Computed values

Crystal; Case; Functional; Remark; Initial-state Zn 1s core-level binding energy shift relative to the Zn average in the defect-free film [eV]; Initial-state zinc 1s core-electron binding energy minus that of the same atom without the defect [eV]
amorphous gallium-zinc oxide (1:2 Ga:Zn); "Zn atom (with a share of the trapped electrons; neighbours O at 1.86 and 2.18 Å; nearest metal Ga at 2.42 Å; 2.61 Å from the defect) at interstitial H (charge -1; as a hydroxyl; nearest metals Ga at 2.5 Å, Zn at 2.6 Å, Zn at 2.7 Å, Zn at 2.8 Å and Ga at 2.8 Å)"; r2SCAN; "not checked against measurements; a learned potential made the glass; metals trap two of the electrons, and in HSE06 such forms are almost never as stable as charge +1; without the cell's charged background, about 0.2 eV higher per unit of positive charge; with the core hole its sign may differ"; 1.12; 1.10